[r2SCAN meta-GGA] TiW2O8 (space group C2/m) (remark: relaxed again to a c axis 6% longer than its try's): ε(0) = 30
[r2SCAN meta-GGA] trigonal Ti₂C (space group R3̄m, #166), spin polarization neglected: formation enthalpy = -0.7 eV/atom
[r2SCAN+rVV10] TaPt3 (space group Pmmn): bulk modulus = 295 GPa
[r2SCAN meta-GGA] Sc₃In₂Te₆ (space group C2/m, #12): area-weighted mean surface energy from the Wulff construction = 0.22 J/m^2, Wulff area fraction of the main facet family = 52 %, ECS flatness = 2.601, elongation ratio of the Wulff shape = 1.05, equilibrium morphology sphericity = 0.75, formation energy E_f of 5 nm NPs = -1.002 eV/atom
[r2SCAN+rVV10] CaGe2B2O8 (space group P-1): mass per unit volume = 4.68 g cm⁻³, formation energy ΔE_cp relative to the most competing phases = 87 meV/atom, atomisation energy per atom = 5.88 eV/atom
[r2SCAN meta-GGA] Pr₂CoAl₄Si₂ (space group I4/mmm, #139): formation enthalpy = -0.6 eV/atom
[r2SCAN+rVV10] WC-type MoP: magnetic moment per atom = 0.0 μB/atom
[r2SCAN, against HSE06's band edges] ordered Mg₀.₂₅Zn₀.₇₅Se (space group I4̄2m, #121), copper at the magnesium position: acceptor ionisation energy (E_A − E_V) = 1.30 eV, depth ΔE of the deepest defect level from the closer of E_c and E_v = 1.30 eV
[r2SCAN+U] Lu₂₄Cu₂₃ScO₇₂ (space group P1̄, #2): magnetic moment per atom = 0.0 μB/atom
[r2SCAN+rVV10] ordered Hf₀.₂₅Ti₀.₇₅ (space group P6/mmm, #191), (404̄1)-oriented surface: γ_surf = 2.2 J/m^2
[r2SCAN meta-GGA] ScHf₃O (space group Pm3̄m, #221): modulus of elasticity in shear = 70 GPa, elastic modulus (E) = 177 GPa
[r2SCAN+rVV10] CuZn₂AlSe₄ (space group I4̄2m, #121): computed E_g = 1.5 eV